Computed values

| Compound | Symmetry | Case | Method | Remark | Apparent carrier density from the size of the mean Hall coefficient at 295 K [×10²² cm⁻³] | Hall mobility at 295 K per nm of mean free path [cm²/(V s)] |
|---|---|---|---|---|---|---|
| MoCoB (molybdenum cobalt boride) | Pnma | r2SCAN structure, axes b < a < c | r2SCAN + SOC + Boltzmann transport with a constant mean free path | the same calculation in r2SCAN missed its lab check | 1.34 | 1.30 |
| Lu₅Si₃C | P6₃/mcm | r2SCAN structure | LAK + Boltzmann transport with a constant mean free path | the same calculation in r2SCAN missed its lab check; so anisotropic that a polycrystal's value can lie far from the mean | 0.910 | 2.42 |